DFT results

r2SCAN meta-GGA predicts that the neutral Hf_Rh defect in Hf₃Rh₂Al₃ (P-62m, no. 189) (periodic cell with 24 atoms) has a density of states within about 0.4 eV of the Fermi energy of 0.526 states/eV per atom. PET-OMat-S (machine-learned potential) predicts that Sc₆Te₃SeS₂ (C2/m, no. 12) has an average volume per atom of 22.0 Å^3/atom. HSE06 hybrid DFT predicts that YRh₂Ga₂ (Cmme, no. 67) has a density of states within about 0.4 eV of the Fermi energy of 0.393 states/eV per atom. DFT (PBEsol) predicts that the Ni_Cu defect (site 2 of 2) in Y₂Cu₂Te (P-6m2, no. 187) (1/12 substitution) has a ΔE_sub of -0.31 eV.